Calculated properties

Within PBE, tetragonal V2O5 (vanadium pentoxide) in I4/mmm (at p = 5 GPa) is found to have a unit cell dimension a of 4.954 Å, a c-axis lattice parameter of 8.584 Å, a crystal density of 2.867 g/cm³, a ⟨dNN⟩ of 1.772 Å and a ⟨d⟩ from the V site to its 5 NNs of 1.786 Å. In experiments on V2O5 (orthorhombic, Pmmn) at ambient pressure, the density is 3.35 g/cm³ (theoretical density).